Al2Co3Zn (space group P4/mmm, #123); HSE06 hybrid DFT (remark: doubtful: it includes the strain energy of another functional's geometry); formation energy: -0.22 eV/atom
Cu3Sr2BaO6 (space group C2/m, #12); r2SCAN meta-GGA; formation energy: -1.87 eV/atom
ordered Mg0.5Zn0.25Cd0.25S (space group I-4, #82); SCAN+rVV10; formation energy: -1.28 eV/atom
TaK2SBr5 (space group I4mm, #107); PET-OMat-S+D3(BJ) (machine-learned potential); formation energy: -1.53 eV/atom
SrAuSn (space group P63/mmc); r2SCAN meta-GGA; formation energy: -0.75 eV/atom
InZr2C (space group R3m, #160); DFT (PBEsol); formation energy: -0.77 eV/atom
CuAuZr (space group I4mm, #107); r2SCAN meta-GGA; formation energy: -0.39 eV/atom
PdNbGe (space group I4mm, #107); DFT (PBEsol); formation energy: -0.32 eV/atom